Simulation summary

Within PBEsol ΔSCF on r2SCAN+rVV10 geometries, an F atom (bonded to B, and to Hf of the surface; F-B 1.45 Å, F-surface Hf 2.29 Å) of intact adsorbed BF3 on clean (001)-oriented monoclinic HfO2 surface (0.95 nm⁻² coverage) (remark: not checked against measurements; the surface is metastable, as it has a lower form; partly dissociated, with a bond stretched by over 18%; at best metastable, as a reacted form is lower; a bond of the surface opens) is found to have a core-level F 1s binding-energy shift (relative to F bonded to B in gaseous BF3) of -2.64 eV.